Calculated properties

According to GGA-PBE, FeMnO2 (C2/m, No. 12) has a computed energy band gap of 0.0 eV.
According to SevenNet-0 (machine-learned potential), Mo6C5 (C2/m, No. 12) (+1% strain applied along the [100] axis) has a volume of 11 A^3/atom.
At the GGA-PBE level, platinum dialuminide (I4/mmm, No. 139) shows a ρ of 8.989 g/cm^3, a mean nearest-neighbour (NN) spacing of 2.600 Å, a unit-cell edge length a of 3.412 Å, a unit-cell edge length c of 7.904 Å and a mean bond length between the Pt site and its 10 nearest neighbours of 2.720 Å. Measurements on PtAl2 (Fm-3m) find a density of 7.963 g/cm³ (X-ray).
According to PET-MAD-S 1.6 (machine-learned potential), NaAu3S2 (C2/m) has an enthalpy of formation of -0.3 eV per atom.
At the GGA-PBEsol level, Ge2HfN4 (P21/m, No. 11) shows a volume of 14 A^3/atom.
According to GGA-PBE, ordered Ge1.5Si1.5N4 (R3, No. 146) has a m_e* of 0.34 m_0.
At the GGA-PBE level, Zn4TeSe3 (P-43m) (at 8 GPa) shows a lowest zone-centre optic mode frequency (negative when imaginary) of 48.16 cm⁻¹ and a n_e − n_o of 0.000.
According to r²SCAN, Be3CaO4 (I-42m, No. 121) (remark: doubtful) has a hole effective mass m_h* harmonically averaged over directions of 4.306 m_0.
According to PET-OMAD-S+D3(BJ) (machine-learned potential), ordered W0.5Mo0.5S2 (P-6m2, No. 187) (-1.5% biaxial strain parallel to (0001)) has an E(ε) − E(0) of 7.358 meV/atom and a direction-averaged in-plane stress σ_ip (positive for tension) of -4.975 GPa.
At the GGA-PBE level, trigonal Se (P3121) (remark: doubtful) shows a unit-cell edge length a of 4.502 Å. Experimentally, Se (P3121) has a = 4.35, c = 4.95 Å (286 K).
According to GGA-PBE, PdCuIn (P3m1, No. 156) has a volume of 16 A^3/atom.
According to GGA-PBE, copper indium oxide (P4mm, No. 99) has a unit-cell edge length a of 3.999 Å, a unit-cell edge length c of 3.323 Å, a ρ of 6.574 g/cm^3 and a mean nearest-neighbour (NN) spacing of 2.074 Å.
According to r²SCAN, spinel iron(II) orthogermanate has a net magnetization of 1.1 μB per atom.
According to GGA-PBE, ordered In0.25Ga0.375Al0.375N (Pm, No. 6) (under +3.38% shear between [001] and [010]) has a mean nearest-neighbour (NN) spacing of 1.947 Å, a shortest In nearest-neighbour distance of 2.084 Å and a largest In–ligand distance in the first coordination shell of 2.209 Å.
At the CHGNet 0.3.0 (machine-learned potential) level, BaSrMn2O6 (P63/mmc) (+3% biaxial strain in the (0001) plane, other dimensions held) (remark: not the ground state) shows an E(ε) − E(0) of 14.40 meV/atom and a direction-averaged in-plane stress σ_ip (positive for tension) of 5.745 GPa.
According to GGA-PBEsol, CoCu2Sn (P4mm, No. 99) has a DOS near E_F (about ±0.2 eV) of 0.609 states/eV per atom, a mean carrier speed at the Fermi energy of 3.913 10⁵ m/s, a spin polarization near the Fermi level of -14.55 % and a maximum site-projected spin moment of 0.747 μ_B.